Simulation summary

MgRe2N4 [Pnnm, #58] / DFT-r2SCAN / volume 10.7 Å³ per atom
KCu3WS4 [P2, #3] / DFT-HSE06 / calculated least direct gap 0.84 eV
LaMgSn [Pnma, #62], H_i defect / DFT-r2SCAN / binding energy of one added H atom 0.70 eV / volume that one added H atom takes up 1.0 Å³ / change of the cell's net moment with one H atom added -0.88 μB
ZnBeTe2 [P-4m2, #115] / HSE06 with spin-orbit coupling / excess of the least direct gap over the band gap by HSE06 with spin-orbit coupling 0.26 eV / narrowing of HSE06's band gap by spin-orbit coupling 0.31 eV
Mo4RuPd3 [P4mm] / DFT-PBEsol / formation energy 0.01 eV per atom
hexagonal Laves phase PrOs2(10-12) surface / r2SCAN+rVV10 / surface energy 2.10 J/m²
CuAlBPN4 [I-4, #82] / r2SCAN+rVV10 / density 4.58 g/cm³ / cohesive energy 5.46 eV/atom
ThRu2Ga2 [Fddd], (101) surface / DFT-r2SCAN / work function 3.90 eV
CaBi6O4(PO4)4 [P-1, #2] / DFT-r2SCAN / bulk modulus 69 GPa
Sc3HfAs4 [Pm-3m, #221], H_i defect / DFT-r2SCAN / binding energy of one added H atom -1.06 eV / volume that one added H atom takes up 2.8 Å³ / change of the cell's net moment with one H atom added 0.00 μB
CaSmNi2Ga2 [P4mm, #99] / DFT-r2SCAN / volume 19.6 Å³ per atom
Mn2Pt2SbSe [P-4m2], (110) surface / DFT-r2SCAN / work function 4.89 eV
LiHg2InS4 [I-4] / DD-r2SCANH with spin-orbit coupling / excess of the least direct gap over the band gap by DD-r2SCANH 0.00 eV
Rh2InGa [Fm-3m] / DFT-r2SCAN / density 10.77 g/cm³ / energy above competing phases 68 meV/atom / cohesive energy 4.59 eV/atom / states at Fermi level 0.50 per eV per atom
Bi3IrO6(110) surface [Ia-3, #206] / DFT-r2SCAN / surface energy 0.12 J/m²
ScW2N4 [P-3m1, #164] / DFT-r2SCAN / density 9.82 g/cm³ / cohesive energy 6.34 eV/atom / states at Fermi level 0.212 per eV per atom